Computed values

CaAg2Sn (Pmmn), Hf substituting for Ca, 1 in 8
functional: GGA-PBEsol
substitution energy: 1.3 eV

orthorhombic CoGa$_2$ (Fddd), Fe-for-Co substitution (Fe$_{Co}$), 1 in 12
functional: r²SCAN
cell parameter a: 4.759 Å
b: 8.748 Å
unit-cell edge length c: 16.26 Å
average nearest-neighbor distance at the 10-coordinate dopant site: 2.508 Å
atomic volume change ΔΩ/Ω$_0$: 0.459 %

monoclinic Cd$_2$Hg$_3$Se$_3$Te$_2$ (Cm), P-for-Se substitution (P$_{Se}$) (site 3 of 3), 1 in 9
functional: GGA-PBEsol
computed HOMO-LUMO energy gap ΔE$_{HL}$: 0.000 eV

monoclinic Cu$_2$InAlS$_2$Se$_2$ (C2), (100) slab, 13.8 Å film
functional: r²SCAN
electron affinity (EA): 3.8 eV